{"compound": "Ti12O23(O2)", "space_group": "C2/m", "method": "r2SCAN meta-GGA", "bulk modulus [GPa]": 193}
{"compound": "K2NaSrCaY3Mn4O16", "space_group": "P-1", "method": "r2SCAN meta-GGA", "ρ_calc [g cm⁻³]": 4.72, "cohesive energy per atom [eV atom⁻¹]": 5.46}
{"compound": "tetragonal In2Se3", "space_group": "I41/amd, No. 141", "observed": "In2Se3 (phase not stated): band gap 1.36 eV", "method": "HSE06 hybrid DFT", "calculated bandgap energy [eV]": 1.06}
{"compound": "monoclinic S2Sb", "space_group": "C2/m, No. 12", "method": "r²SCAN+rVV10", "ΔEf [eV atom⁻¹]": -0.24}
{"compound": "ThZnAsN", "space_group": "P4/nmm", "system": "elements: metals", "method": "r2SCAN meta-GGA", "minimum site-exchange energy of two unlike atoms [eV]": 3.53}
{"compound": "K7LiPb8O12", "space_group": "R3", "method": "r2SCAN meta-GGA", "ΔEf [eV atom⁻¹]": -1.40}
{"compound": "rhombohedral Ni3Si2", "space_group": "R-3m, No. 166", "system": "C interstitial defect (C(i))", "method": "r2SCAN meta-GGA", "binding energy for single-C insertion [eV]": -2.66, "relaxation volume of one C interstitial [Å3]": 13.0, "ΔM_tot of the cell on adding one C atom [μB]": 0.00}
{"compound": "trigonal F48Mn16Sr7Zn", "space_group": "P-31m, No. 162", "method": "HSE06 hybrid DFT", "mean atomic volume [Å³/atom]": 15.0}
{"compound": "orthorhombic MgO3Si", "space_group": "Pmma, No. 51", "system": "(001) facet", "method": "r2SCAN meta-GGA", "E_surf [J/m^2]": 0.34}
{"compound": "W2Co", "space_group": "P42/mnm", "method": "r2SCAN meta-GGA", "total magnetic moment per atom [Bohr magnetons per atom]": 0.54}
{"compound": "orthorhombic I2Pb", "space_group": "Ibam, No. 72", "observed": "I2Pb (hexagonal, P-3m1): band gap 2.3 eV (300 K, direct), density 6160 kg/m³ (298 K)", "method": "HSE06+D3", "calculated direct band gap [eV]": 2.61, "ρ_calc [g cm⁻³]": 6.54, "energy relative to competing phases [meV/atom]": 145}
{"compound": "tetragonal MoNb2O3", "space_group": "P4/mmm, No. 123", "system": "(110) facet", "method": "DFT (PBEsol)", "E_surf [J/m^2]": 2.45}